Simulation summary

- methylated amorphous SiO2 with 2.8 Si-CH3/nm² and 1.4 OH/nm² (model of SiOCH), bis(ethylcyclopentadienyl)ruthenium adsorbed on a full inhibitor layer of (dimethylamino)dimethyl(3,3,3-trifluoropropyl)silane (bound by SiMe2(C2H4CF3)(NMe2) + H* → SiC5H10F3* + C2H7N; 0.7 per nm²), 1.45 nm² cell, gas at 10 Pa: transition-state theory on HSE06-D3(BJ)//r²SCAN+rVV10 (remark: not checked against measurements; one patch of a glass that a learned potential made; the slab may have a lower form; with estimated vibrations) log10 of the equilibrium fractional coverage by the intact molecule at 250 °C, ignoring reactions -7.5